Relaxed structures from a DFT study of an N vacancy near the interface of Si3N4 on GaN(1-100)

They can include metastable forms and reference structures, such as a clean host or a free molecule. Learned potentials proposed many of the starting structures, and made any amorphous part.

A periodic cell (Ga160H36N299Si100, charge -1), relaxed in HSE06:
595
Lattice="12.7344 10.3688 0 -12.7344 10.3688 0 -0.7444 -0.0573 24.4299" pbc="T T T"
Ga -8.041 12.755 0.402
Ga -1.782 2.437 0.535
N 4.594 4.413 0.457
Ga -1.797 12.8 0.535
Ga 4.686 12.775 0.46
Ga -4.958 12.96 0.455
Ga 7.79 12.953 0.46
N 4.564 14.827 0.533
Ga 1.459 2.49 0.618
N 1.263 4.54 0.645
N -11.322 9.572 0.589
N 1.445 9.565 0.633
N -5.031 4.6 0.708
N -1.884 9.683 0.694
N 10.844 9.687 0.687
Ga 1.465 12.882 0.669
N 1.29 14.929 0.708
N -5.063 14.973 0.706
N -1.886 4.454 0.762
N -7.967 9.646 0.832
N -1.916 14.822 0.761
Ga -8.166 7.722 0.923
Ga -1.879 7.715 0.936
N 4.727 9.648 0.865
Ga 1.272 18.033 0.904
Ga -1.905 18.09 0.93
Ga 1.323 7.617 0.95
Ga -5.01 7.706 0.963
Ga 4.522 7.684 0.964
Ga 7.7 7.703 0.968
N -4.958 9.644 0.978
N 7.768 9.645 0.982
Ga -0.182 10.315 1.524
Ga 12.546 10.33 1.515
N -9.625 12.174 1.464
N -3.4 12.316 1.543
N 9.345 12.316 1.544
N -0.185 1.913 1.557
Ga 2.961 4.859 1.635
Ga -9.692 10.271 1.593
Ga 3.035 10.326 1.645
N -0.192 12.276 1.558
N 3.097 12.289 1.604
N 6.255 12.347 1.582
N -6.485 12.353 1.572
Ga 2.954 15.491 1.579
Ga -3.434 5.137 1.746
Ga -0.245 5.135 1.722
Ga 6.055 5.109 1.7
Ga -3.376 10.377 1.736
Ga 9.355 10.377 1.734
Ga -3.477 15.506 1.743
Ga -0.3 15.507 1.699
Ga 6.115 15.486 1.691
N 2.915 17.442 1.743
N 2.922 6.938 1.827
N -6.62 7.051 1.841
N 6.103 7.051 1.847
Ga -6.512 10.42 1.786
Ga 6.214 10.406 1.794
N -0.324 17.467 1.849
N -3.442 7.076 1.88
N -0.309 7.097 1.862
N -3.456 17.446 1.878
Ga 3.038 2.708 3.216
Ga -0.161 2.583 3.438
N -9.757 9.685 3.447
N -0.216 9.732 3.427
Ga -3.42 12.934 3.444
Ga -0.221 12.905 3.437
Ga 9.363 12.934 3.447
Ga -6.602 12.977 3.448
N 2.971 14.878 3.445
N -0.193 20.098 3.419
N 2.977 9.702 3.478
Ga 3.023 12.922 3.451
Ga 6.189 12.934 3.459
N -6.75 14.914 3.548
N -0.259 14.86 3.518
N 6.143 14.874 3.516
N -3.385 4.506 3.558
N -0.11 4.533 3.559
Ga 2.937 7.725 3.6
Ga -6.608 7.76 3.617
Ga -3.42 7.754 3.65
Ga -0.255 7.767 3.633
Ga 6.124 7.75 3.628
Ga 9.308 7.753 3.649
N -6.583 9.726 3.583
N -3.388 9.722 3.556
N 6.174 9.723 3.591
N 9.366 9.721 3.554
N -3.478 14.874 3.555
Ga -0.253 18.138 3.618
Ga 2.938 18.1 3.562
N 1.463 1.99 4.328
N -1.767 1.948 4.386
Ga 1.375 10.343 4.388
Ga 4.554 10.343 4.448
Ga -11.329 10.396 4.35
Ga -8.21 10.395 4.411
Ga -1.78 10.356 4.423
Ga 10.979 10.365 4.415
N -5.005 12.321 4.403
N -1.815 12.307 4.392
N 1.395 12.304 4.373
N 4.596 12.301 4.415
N 7.777 12.311 4.412
N -8.205 12.355 4.364
Ga 1.364 15.508 4.402
Ga 4.542 15.523 4.428
Ga -4.994 5.158 4.459
Ga -1.75 5.153 4.467
Ga 1.605 5.214 4.542
Ga 4.277 5.214 4.545
N -8.211 7.106 4.488
N -5.023 7.111 4.525
N -1.833 7.108 4.541
N 7.711 7.113 4.534
N 1.332 7.18 4.527
N 4.54 7.177 4.533
Ga -4.988 10.37 4.463
Ga 7.77 10.361 4.47
Ga -5.1 15.531 4.462
Ga -1.852 15.515 4.457
N -1.832 17.473 4.529
N 1.353 17.466 4.475
Ga 1.403 2.586 6.217
N -11.354 9.723 6.205
N -8.196 9.73 6.245
Ga 1.383 12.935 6.236
Ga -8.18 12.965 6.238
Ga -1.786 2.568 6.254
N -5.008 4.525 6.292
N -1.817 4.517 6.306
Ga -8.196 7.771 6.304
Ga -5.015 7.76 6.337
Ga -1.827 7.752 6.349
Ga 1.359 7.775 6.34
Ga 4.543 7.78 6.349
Ga 7.718 7.759 6.345
N -4.987 9.716 6.279
N -1.786 9.713 6.267
N 1.375 9.735 6.251
N 4.545 9.737 6.29
N 7.756 9.717 6.288
N 10.956 9.71 6.257
Ga -1.809 12.934 6.255
Ga 4.575 12.946 6.262
Ga 7.758 12.946 6.268
Ga -5 12.95 6.263
N -5.021 14.897 6.298
N -1.828 14.884 6.295
N 1.378 14.888 6.254
N 4.553 14.898 6.272
Ga -1.827 18.119 6.338
Ga 1.365 18.129 6.289
N 1.36 4.52 6.371
N 4.562 4.531 6.371
N -0.186 1.928 7.18
Ga -3.418 5.153 7.223
Ga -0.228 5.151 7.234
N -6.613 7.127 7.238
N -3.432 7.107 7.249
N -0.234 7.111 7.244
Ga -12.92 10.346 7.175
Ga -3.388 10.349 7.169
Ga 9.361 10.348 7.17
Ga -9.784 10.365 7.165
Ga -6.595 10.369 7.152
Ga -0.201 10.35 7.195
Ga 2.951 10.369 7.191
Ga 6.155 10.37 7.172
N -9.761 12.313 7.188
N -6.591 12.319 7.197
N -3.4 12.304 7.191
N -0.206 12.304 7.189
N 2.974 12.323 7.191
N 6.164 12.325 7.211
N 9.355 12.304 7.193
Ga -3.429 15.521 7.219
Ga -0.217 15.515 7.189
Ga 2.964 15.535 7.198
Ga 6.138 15.54 7.217
N -3.425 17.476 7.247
N -0.221 17.473 7.213
N 2.95 17.491 7.214
Ga 2.962 5.164 7.262
Ga 6.142 5.174 7.25
N 2.949 7.128 7.251
N 6.133 7.132 7.266
Ga -0.187 2.545 9.043
Ga -3.384 2.562 9.047
Ga -9.783 7.765 9.038
N -9.775 9.72 9.002
N -6.588 9.734 8.967
N -3.394 9.691 8.983
N -0.185 9.697 9.035
N 2.96 9.727 9.025
N 6.154 9.739 8.985
N 9.347 9.691 8.983
Ga -3.395 12.932 9.044
Ga -0.195 12.916 9.048
Ga -9.753 12.963 9.032
Ga 2.981 12.966 9.035
N -0.21 14.867 9.03
N 2.983 14.914 9.05
Ga -0.24 18.103 9.037
N -0.179 20.06 9.017
N -3.443 4.511 9.067
N -0.224 4.495 9.07
N 2.983 4.541 9.105
Ga -3.452 7.735 9.078
Ga -0.249 7.738 9.061
Ga -6.606 7.779 9.069
Ga 2.952 7.768 9.066
Ga 6.136 7.782 9.089
Ga -6.578 12.971 9.056
Ga 6.165 12.972 9.065
N -6.58 14.914 9.091
N -3.44 14.88 9.064
N 6.144 14.916 9.059
Ga -3.446 18.104 9.077
Ga -1.805 10.3 9.91
Ga 10.94 10.298 9.904
Ga -8.17 10.41 9.865
Ga -4.984 10.359 9.867
Ga 4.569 10.412 9.878
Ga 7.761 10.361 9.875
Ga -1.823 15.472 9.946
N -1.839 17.426 9.939
N 1.352 17.471 9.944
N -1.784 1.883 9.969
N 1.418 1.916 9.994
Ga -1.834 5.103 9.965
Ga 1.37 5.141 9.984
Ga -5.027 5.163 10.041
Ga 4.581 5.184 10.035
N -8.203 7.137 9.98
N -5.046 7.115 10.038
N -1.852 7.058 9.952
N 1.346 7.105 9.963
N 4.538 7.139 9.998
N 7.701 7.117 10.048
Ga -11.336 10.331 9.985
Ga 1.395 10.334 9.998
N -4.978 12.322 9.992
N -1.791 12.256 9.969
N 1.416 12.29 9.994
N 7.764 12.325 9.997
N -8.181 12.367 10.009
N 4.555 12.373 10.01
Ga 1.377 15.511 9.96
Ga 4.574 15.554 10.011
Ga -5.019 15.533 10.053
N -4.979 9.691 11.635
N 7.761 9.693 11.642
N -8.121 9.785 11.639
N -1.79 9.595 11.692
N 10.949 9.593 11.687
N 4.616 9.789 11.651
Ga 1.297 18.109 11.75
Ga -1.76 2.464 11.826
Ga 1.458 2.531 11.837
N -1.841 4.406 11.767
N 1.401 4.475 11.805
Ga -1.906 7.652 11.771
Ga 1.294 7.742 11.765
Ga -8.249 7.829 11.78
Ga 4.487 7.831 11.794
Ga -1.763 12.834 11.825
Ga 1.458 12.9 11.837
N -1.832 14.776 11.753
N 1.406 14.844 11.785
Ga -1.899 18.018 11.761
N -5.079 4.555 11.907
N 4.612 4.623 11.9
Ga -5.084 7.768 11.894
Ga 7.656 7.77 11.901
N -11.3 9.697 11.851
N 1.433 9.7 11.862
Ga -8.168 13.045 11.871
Ga -4.939 12.97 11.855
Ga 4.566 13.046 11.874
Ga 7.799 12.97 11.858
N -5.072 14.922 11.915
N 4.608 14.993 11.88
Ga -6.511 10.419 12.543
Ga 6.228 10.421 12.549
N -0.306 6.969 12.644
Ga -3.38 10.152 12.618
Ga 9.363 10.151 12.62
N -6.561 12.339 12.647
N 6.174 12.343 12.65
N -0.299 17.335 12.634
Ga -0.241 4.967 12.719
N 2.855 7.106 12.712
Ga -12.961 10.251 12.743
Ga -0.232 10.253 12.748
Ga -0.235 15.334 12.71
N 2.855 17.473 12.701
N -0.097 1.856 12.753
Ga -3.409 4.963 12.796
Ga 2.943 5.171 12.773
N -3.469 6.946 12.771
Ga -9.597 10.337 12.762
Ga 3.137 10.339 12.771
N -3.354 12.111 12.788
N 9.382 12.11 12.79
N -0.098 12.226 12.752
Ga -3.399 15.332 12.791
Ga 2.944 15.539 12.763
N -3.459 17.315 12.768
N -6.735 7.375 12.933
N 6.005 7.377 12.941
Ga -6.617 5.305 13.04
Ga 6.123 5.303 13.048
N -9.701 12.301 12.98
N 3.033 12.303 12.982
H -6.568 12.517 13.651
H 6.168 12.522 13.654
N -8.889 9.167 14.135
N 3.846 9.168 14.144
H -0.762 9.876 14.141
H -0.757 20.243 14.136
Si -10.059 7.982 14.226
Si 2.673 7.985 14.235
N -3.771 9.202 14.202
N 8.968 9.2 14.205
Si -0.3 7.427 14.31
Si -0.294 17.789 14.3
N -3.44 3.882 14.375
N -0.314 4.045 14.357
N 3.168 4.349 14.422
Si -3.46 7.545 14.447
Si -7.277 8.554 14.351
Si 5.459 8.555 14.356
N -6.361 9.97 14.369
N 6.376 9.971 14.374
N -3.43 14.252 14.372
N -0.309 14.415 14.352
N 3.171 14.718 14.414
Si -3.453 17.912 14.444
Si -3.152 2.193 14.509
Si -0.105 2.385 14.459
Si -3.152 12.563 14.507
Si -0.106 12.755 14.458
N 1.06 8.449 14.624
Si -9.824 13.034 14.649
N 1.063 18.814 14.615
Si 2.908 13.036 14.652
N -1.857 7.514 14.972
N -6.714 15.368 14.994
N 6.016 15.368 14.989
N -1.85 17.878 14.965
N -1.567 1.776 15.119
N -1.567 12.146 15.118
Si -4.855 10.042 15.183
Si 7.883 10.04 15.186
N 1.401 2.144 15.393
N 0.282 6.292 15.432
N 1.399 12.517 15.398
N 0.29 16.654 15.422
H -1.562 0.857 15.542
Si 4.477 4.423 15.528
N -4.316 6.32 15.491
H -1.562 11.227 15.542
Si 4.476 14.793 15.527
N -4.311 16.689 15.488
N -4.148 11.598 15.624
N 8.588 11.596 15.627
N 2.877 7.148 15.694
N 2.882 17.517 15.688
N -7.158 7.578 15.752
N 5.577 7.577 15.755
N -8.463 13.023 15.805
N 4.263 13.027 15.813
Si -3.561 4.681 15.859
Si -0.368 4.826 15.854
Si -3.555 15.051 15.855
Si -0.363 15.193 15.853
H -1.793 17.639 15.947
Si -5.978 6.305 16.032
Si 6.761 6.307 16.033
H -1.802 7.272 15.953
Si 1.276 7.446 16.101
Si 1.28 17.812 16.091
N -1.965 4.857 16.515
N -5.035 9.041 16.54
N 7.7 9.04 16.543
H -5.407 13.888 16.463
H 7.322 13.888 16.478
N -1.959 15.22 16.515
Si -8.535 7.114 16.692
Si 4.198 7.116 16.694
H -6.007 8.783 16.671
H 6.726 8.785 16.674
N -4.481 3.554 16.887
N -10.515 10.472 16.903
N 2.219 10.479 16.908
N -4.478 13.925 16.88
N 4.265 5.373 16.986
N 4.268 15.741 16.987
Si 1.612 1.75 17.137
H 1.571 4.858 17.118
Si 1.611 12.124 17.144
H 1.573 15.234 17.126
N 0.632 4.493 17.233
N 0.635 14.867 17.24
Si -4.082 12.248 17.293
Si 8.651 12.245 17.295
Si -8.318 12.607 17.468
Si 4.413 12.612 17.478
N 0.794 8.022 17.576
H -2.829 9.777 17.591
H 9.903 9.775 17.6
N 0.788 18.385 17.564
N -6.127 6.256 17.892
N 6.612 6.255 17.888
Si -4.206 9.465 17.948
Si -11.703 9.714 17.86
Si 1.034 9.72 17.869
N -0.695 9.944 17.95
N -0.696 20.308 17.94
Si 8.525 9.462 17.954
N -7.96 10.966 18.025
N 4.775 10.973 18.034
Si -1.877 5.338 18.126
N -8.891 8.093 18.079
N 3.84 8.101 18.078
Si -9.31 9.836 18.101
Si 3.424 9.845 18.106
N -9.893 12.885 18.132
N 2.838 12.889 18.146
Si -1.876 15.701 18.127
Si 5.376 5.088 18.245
N -7.116 13.655 18.231
N 5.62 13.656 18.237
N 0.232 1.988 18.266
N -2.637 2.105 18.279
N -1.828 7.031 18.314
N -5.002 11.033 18.293
N 7.731 11.032 18.299
N 0.232 12.362 18.275
N -2.639 12.476 18.283
Si 5.373 15.455 18.252
N -1.839 17.396 18.302
Si -0.654 8.209 18.476
Si -0.662 18.573 18.46
Si -1.238 1.038 18.71
Si 0.362 3.688 18.721
Si -1.239 11.411 18.716
Si 0.366 14.062 18.731
H 2.345 16.542 18.841
H 2.344 6.183 18.855
N -3.403 5.129 18.977
N -4.275 8.071 18.957
N 8.453 8.069 18.962
Si -6.531 10.641 19.017
Si 6.203 10.642 19.026
N -3.403 15.492 18.977
N -1.167 4.212 19.232
N -10.648 9.828 19.237
N 2.088 9.846 19.246
N -1.164 14.581 19.242
Si -5.877 7.505 19.27
Si 6.85 7.502 19.275
Si -2.779 3.512 19.409
Si -3.199 6.837 19.396
Si 3.422 7 19.409
N -6.694 9.002 19.396
N 6.035 9.002 19.396
Si -2.775 13.88 19.416
Si -3.204 17.201 19.392
Si 3.422 17.352 19.407
N 4.777 5.862 19.698
N 4.768 16.211 19.711
Si 2.753 2.883 19.851
N 1.567 4.166 19.899
H -5.232 4.346 19.902
Si -6.941 13.136 19.901
Si 5.794 13.129 19.906
Si 2.751 13.249 19.87
N 1.562 14.532 19.924
H -5.218 14.706 19.885
N -0.145 8.366 20.081
H -7.375 8.932 20.146
H 5.349 8.932 20.142
N -0.156 18.714 20.066
N -1.69 10.819 20.366
N 11.04 10.807 20.358
Si -11.259 8.895 20.508
Si 1.485 8.922 20.528
N -6.722 11.539 20.497
N 6.017 11.535 20.512
N -8.425 13.64 20.489
N 4.312 13.625 20.497
N -5.771 14.197 20.576
N 6.948 14.205 20.593
N -9.925 7.8 20.806
N 2.819 7.823 20.81
N -3.3 2.817 20.924
H -0.698 3.379 20.943
N -3.285 13.193 20.937
N -2.762 6.881 21.014
N -5.847 7.217 20.996
N 6.884 7.226 21.002
N -10.631 12.171 20.981
N 2.114 12.178 21.018
H -0.664 13.713 20.968
N -2.762 17.248 21.009
Si 4.774 4.804 21.096
Si 4.783 15.153 21.115
H -2.067 6.161 21.229
Si -0.861 9.5 21.173
H -2.057 16.54 21.22
Si -0.868 19.854 21.159
H -5.756 6.256 21.284
H 6.918 6.264 21.298
H -9.982 11.498 21.36
H 2.778 11.522 21.402
Si -2.125 1.697 21.544
N -0.655 2.533 21.496
Si 1.743 4.971 21.452
Si 1.746 15.329 21.481
Si -2.12 12.068 21.561
N -0.641 12.889 21.556
N -12.043 9.74 21.792
N 0.693 9.769 21.816
N 3.345 5.226 21.857
Si -4.718 13.595 21.879
Si 8.017 13.592 21.884
N 3.35 15.552 21.883
Si 0.928 2.306 22.113
Si 0.947 12.67 22.165
N 1.149 6.371 22.346
Si -6.844 11.36 22.286
Si 5.88 11.365 22.307
H -1.193 3.902 22.448
Si -2.951 7.816 22.395
Si -5.789 8.252 22.44
Si 6.938 8.259 22.446
N 1.162 16.737 22.37
Si -2.961 18.186 22.389
Si 2.616 7.42 22.5
N -1.758 9.05 22.533
H -1.178 14.26 22.483
Si 2.614 17.802 22.502
N -1.763 19.416 22.526
N 1.2 3.898 22.63
N 8.512 9.025 22.646
N -4.217 9.019 22.65
N -6.984 9.567 22.65
N 5.74 9.576 22.674
N 1.202 14.269 22.675
N -7.15 15.235 22.651
N 5.582 15.207 22.688
N -1.297 4.845 22.833
N -4.285 4.587 22.866
N -5.625 12.464 22.901
N 7.108 12.464 22.911
N -4.295 14.959 22.866
N -1.291 15.201 22.874
N -10.051 9.165 23.096
N 2.686 9.159 23.102
N -2.604 11.679 23.197
N 10.133 11.683 23.186
N -8.301 11.59 23.271
N 4.426 11.598 23.318
Si 0.32 5.172 23.412
Si 4.074 5.278 23.414
Si -2.9 10.009 23.391
Si 1.216 10.05 23.397
Si 9.834 10.014 23.382
Si -11.534 10.057 23.364
Si 0.321 15.551 23.442
Si 4.074 15.644 23.434
N 0.943 1.356 23.508
Si -5.737 5.32 23.53
Si -8.542 9.891 23.515
Si 4.18 9.89 23.544
Si -5.751 15.695 23.526
Si -2.777 5.146 23.59
N -5.837 7.017 23.646
N 6.891 7.024 23.649
N 1.011 11.731 23.574
Si -2.792 15.515 23.589
N -2.841 6.809 23.739
N -8.99 6.907 23.67
N 3.728 6.903 23.69
N -2.851 17.179 23.734
H 0.038 6.8 24.094
H -0.023 17.133 24.096
H -5.761 9.841 24.423
H 6.965 9.841 24.427
